Computed values

With PET-MAD-S 1.6 (machine-learned potential), we obtain for SrPd$_{2}$Au$_{4}$ [No. 139] an elastic stiffness constant C$_{44}$ of 19.82 GPa, a VRH Poisson's ratio of 0.382, a speed of sound (longitudinal, polycrystalline) of 3.208 km/s, an aggregate shear-wave velocity V$_{S}$ of 1.400 km/s and a θ$_{D}$^el of 175.4 K.
With hybrid DFT (HSE06), we obtain for RhCo$_{3}$Zn$_{4}$ [No. 123] (remark: doubtful: the cell isn't fully relaxed) an elastic stiffness constant C$_{44}$ of 63.13 GPa and a maximum local spin moment of 1.910 Bohr magnetons.
With PET-MAD-S 1.6 (machine-learned potential), we obtain for Ga2AlN3 [P-3m1] an elastic stiffness constant C$_{44}$ of 137.7 GPa, a VRH Poisson's ratio of 0.234, a speed of sound (longitudinal, polycrystalline) of 8.605 km/s, an aggregate shear-wave velocity V$_{S}$ of 5.074 km/s and a θ$_{D}$^el of 805.5 K.
Calculations on Ca$_{3}$ZnSn$_{2}$ [No. 123] with SevenNet-l3i5 (machine-learned potential) yield an elastic stiffness constant C$_{44}$ of 14.62 GPa, a VRH Poisson's ratio of 0.388, a speed of sound (longitudinal, polycrystalline) of 3.403 km/s, an aggregate shear-wave velocity V$_{S}$ of 1.458 km/s and a θ$_{D}$^el of 162.7 K.
Calculations on TiHf2O6 [P-31m] with SevenNet-0 (machine-learned potential) yield an elastic stiffness constant C$_{44}$ of 125.4 GPa, a VRH Poisson's ratio of 0.287, a speed of sound (longitudinal, polycrystalline) of 6.502 km/s, an aggregate shear-wave velocity V$_{S}$ of 3.554 km/s and a θ$_{D}$^el of 519.9 K.
With PET-OMat-S (machine-learned potential), we obtain for CsBiS2 [R3m] an elastic stiffness constant C$_{44}$ of 16.60 GPa, a VRH Poisson's ratio of 0.282, a speed of sound (longitudinal, polycrystalline) of 3.326 km/s, an aggregate shear-wave velocity V$_{S}$ of 1.833 km/s and a θ$_{D}$^el of 193.0 K.
With PET-OMat-S (machine-learned potential), we obtain for ZrSiC$_{2}$ [No. 186] an elastic stiffness constant C$_{44}$ of 36.38 GPa and a VRH Poisson's ratio of 0.346.
With PET-OMat-S (machine-learned potential), we obtain for NbCu2 [I4/mmm] an elastic stiffness constant C$_{44}$ of 92.89 GPa, a VRH Poisson's ratio of 0.333, a speed of sound (longitudinal, polycrystalline) of 5.095 km/s, an aggregate shear-wave velocity V$_{S}$ of 2.549 km/s and a θ$_{D}$^el of 353.0 K.
Calculations on WHfVO6 [P312] with PET-OMat-S (machine-learned potential) (remark: not the ground state) yield an elastic stiffness constant C$_{44}$ of 119.3 GPa, a VRH Poisson's ratio of 0.337, a speed of sound (longitudinal, polycrystalline) of 6.181 km/s, an aggregate shear-wave velocity V$_{S}$ of 3.068 km/s and a θ$_{D}$^el of 453.4 K.
Calculations on FeGa [No. 191] with HISS (remark: doubtful) yield an elastic stiffness constant C$_{44}$ of 31.01 GPa, a VRH Poisson's ratio of 0.240, a speed of sound (longitudinal, polycrystalline) of 5.127 km/s, an aggregate shear-wave velocity V$_{S}$ of 2.997 km/s and a θ$_{D}$^el of 393.0 K.
Calculations on KInF2Cl2 [P4/mmm] with PET-MAD-S 1.6 (machine-learned potential) yield an elastic stiffness constant C$_{44}$ of 3.88 GPa and a VRH Poisson's ratio of 0.350.
Calculations on ordered GaP$_{0.2}$As$_{0.8}$ [No. 119] with PET-OMAD-S+D3(BJ) (machine-learned potential) yield an elastic stiffness constant C$_{44}$ of 51.59 GPa, a VRH Poisson's ratio of 0.274, an empirical Vickers hardness estimate of 5.867 GPa, a speed of sound (longitudinal, polycrystalline) of 4.875 km/s, an aggregate shear-wave velocity V$_{S}$ of 2.720 km/s and a θ$_{D}$^el of 324.4 K.
Calculations on CoCuAl$_{2}$ [No. 225] with DFT-PBEsol yield an elastic stiffness constant C$_{44}$ of 120.3 GPa, a direction-averaged ω$_{p}$ of 6.248 eV, a product of resistivity and electron mean free path, averaged over directions of 7.803 10⁻¹⁶ Ω m², a VRH Poisson's ratio of 0.310, a speed of sound (longitudinal, polycrystalline) of 6.471 km/s and an aggregate shear-wave velocity V$_{S}$ of 3.393 km/s.
Calculations on V2PtGa [P4/mmm] with MACE-MPA-0 (machine-learned potential) yield an elastic stiffness constant C$_{44}$ of 96.95 GPa and a VRH Poisson's ratio of 0.338.
Calculations on MgCuAs [No. 194] with PET-OMAD-S (machine-learned potential) yield an elastic stiffness constant C$_{44}$ of 28.24 GPa, a VRH Poisson's ratio of 0.281, a speed of sound (longitudinal, polycrystalline) of 4.913 km/s, an aggregate shear-wave velocity V$_{S}$ of 2.710 km/s and a θ$_{D}$^el of 350.6 K.
Calculations on AgAsN$_{2}$ [No. 122] with hybrid DFT (HSE06) yield an elastic stiffness constant C$_{44}$ of 73.67 GPa, a maximum zone-centre vibrational frequency of the computational cell of 908.7 cm^-1, a VRH Poisson's ratio of 0.328, a speed of sound (longitudinal, polycrystalline) of 5.696 km/s, an aggregate shear-wave velocity V$_{S}$ of 2.882 km/s and a θ$_{D}$^el of 411.7 K.
Calculations on FrRuF$_{6}$ [No. 148] with HISS yield an elastic stiffness constant C$_{44}$ of 3.00 GPa, a maximum local spin moment of 1.966 Bohr magnetons, a VRH Poisson's ratio of 0.193, a speed of sound (longitudinal, polycrystalline) of 1.687 km/s, an aggregate shear-wave velocity V$_{S}$ of 1.041 km/s and a θ$_{D}$^el of 125.8 K.
Calculations on LiSnAs [R-3m] with DFT (LDA) yield an elastic stiffness constant C$_{44}$ of 38.36 GPa, a VRH Poisson's ratio of 0.230, a speed of sound (longitudinal, polycrystalline) of 4.104 km/s, an aggregate shear-wave velocity V$_{S}$ of 2.430 km/s and a θ$_{D}$^el of 288.6 K.
Calculations on ordered Cd$_{0.75}$Zn$_{0.25}$Se$_{0.5}$Te$_{0.5}$ [No. 156] with vdW-DF2 yield an elastic stiffness constant C$_{44}$ of 10.83 GPa, a VRH Poisson's ratio of 0.335, a speed of sound (longitudinal, polycrystalline) of 3.205 km/s, an aggregate shear-wave velocity V$_{S}$ of 1.598 km/s and a θ$_{D}$^el of 164.6 K.
Calculations on ordered Ca$_{0.25}$Ba$_{0.75}$ [No. 225] with DFT-PBEsol yield an elastic stiffness constant C$_{44}$ of 11.67 GPa, a VRH Poisson's ratio of 0.266, a speed of sound (longitudinal, polycrystalline) of 2.262 km/s, an aggregate shear-wave velocity V$_{S}$ of 1.277 km/s and a θ$_{D}$^el of 112.6 K.
With MACE-MPA-0 (machine-learned potential), we obtain for Mo$_{2}$IrSi$_{3}$ [No. 123] an elastic stiffness constant C$_{44}$ of 56.83 GPa, a VRH Poisson's ratio of 0.419, a speed of sound (longitudinal, polycrystalline) of 5.313 km/s, an aggregate shear-wave velocity V$_{S}$ of 1.984 km/s and a θ$_{D}$^el of 280.6 K.
With MACE-MPA-0 (machine-learned potential), we obtain for SrPtPdZn [No. 160] an elastic stiffness constant C$_{44}$ of 17.47 GPa, a VRH Poisson's ratio of 0.293, a speed of sound (longitudinal, polycrystalline) of 3.360 km/s, an aggregate shear-wave velocity V$_{S}$ of 1.817 km/s and a θ$_{D}$^el of 214.0 K.
Calculations on Ga$_{2}$Al$_{4}$P$_{3}$Bi$_{3}$ [No. 115] with PET-MAD-S 1.6+D3(BJ) (machine-learned potential) yield an elastic stiffness constant C$_{44}$ of 41.38 GPa, a VRH Poisson's ratio of 0.275, a speed of sound (longitudinal, polycrystalline) of 4.401 km/s, an aggregate shear-wave velocity V$_{S}$ of 2.453 km/s and a θ$_{D}$^el of 276.7 K.
With hybrid DFT (HSE06), we obtain for Heusler Co$_{2}$FeSn an elastic stiffness constant C$_{44}$ of 106.1 GPa, a maximum local spin moment of 3.361 Bohr magnetons, a VRH Poisson's ratio of 0.268, a speed of sound (longitudinal, polycrystalline) of 5.444 km/s, an aggregate shear-wave velocity V$_{S}$ of 3.063 km/s and a θ$_{D}$^el of 427.2 K.
With SevenNet-0 (machine-learned potential), we obtain for Ti$_{2}$TaSi$_{2}$ [No. 127] an elastic stiffness constant C$_{44}$ of 85.33 GPa, a VRH Poisson's ratio of 0.307, a speed of sound (longitudinal, polycrystalline) of 6.013 km/s, an aggregate shear-wave velocity V$_{S}$ of 3.173 km/s and a θ$_{D}$^el of 424.7 K.
With PET-OMat-S (machine-learned potential), we obtain for CaHf$_{2}$Pt$_{2}$ [No. 139] an elastic stiffness constant C$_{44}$ of 30.18 GPa, a VRH Poisson's ratio of 0.353, a speed of sound (longitudinal, polycrystalline) of 3.672 km/s, an aggregate shear-wave velocity V$_{S}$ of 1.752 km/s and a θ$_{D}$^el of 206.5 K.
With PET-OMat-S (machine-learned potential), we obtain for Cu$_{3}$AsTe$_{4}$ [No. 121] an elastic stiffness constant C$_{44}$ of 21.04 GPa, a VRH Poisson's ratio of 0.365, a speed of sound (longitudinal, polycrystalline) of 3.516 km/s, an aggregate shear-wave velocity V$_{S}$ of 1.618 km/s and a θ$_{D}$^el of 180.6 K.
With MACE-MPA-0 (machine-learned potential), we obtain for Ba$_{2}$ScO$_{3}$Cl [No. 129] an elastic stiffness constant C$_{44}$ of 28.99 GPa, a VRH Poisson's ratio of 0.268, a speed of sound (longitudinal, polycrystalline) of 4.716 km/s, an aggregate shear-wave velocity V$_{S}$ of 2.654 km/s and a θ$_{D}$^el of 326.1 K.
Calculations on Zr$_{2}$PtAu [No. 123] with DFT (r2SCAN) yield an elastic stiffness constant C$_{44}$ of 60.37 GPa.
Calculations on TiHfNiAu [No. 99] with SevenNet-l3i5 (machine-learned potential) yield an elastic stiffness constant C$_{44}$ of 40.23 GPa, a VRH Poisson's ratio of 0.365, a speed of sound (longitudinal, polycrystalline) of 4.016 km/s, an aggregate shear-wave velocity V$_{S}$ of 1.850 km/s and a θ$_{D}$^el of 241.3 K.
Calculations on MoAuZn [No. 99] with PET-OMAD-S (machine-learned potential) yield an elastic stiffness constant C$_{44}$ of 72.82 GPa, a VRH Poisson's ratio of 0.361, a speed of sound (longitudinal, polycrystalline) of 4.330 km/s, an aggregate shear-wave velocity V$_{S}$ of 2.021 km/s and a θ$_{D}$^el of 273.9 K.
Calculations on Ti5Rh [P4/mmm] with PET-OMAD-S (machine-learned potential) yield an elastic stiffness constant C$_{44}$ of 63.50 GPa, a VRH Poisson's ratio of 0.344, a speed of sound (longitudinal, polycrystalline) of 5.356 km/s, an aggregate shear-wave velocity V$_{S}$ of 2.610 km/s and a θ$_{D}$^el of 348.0 K.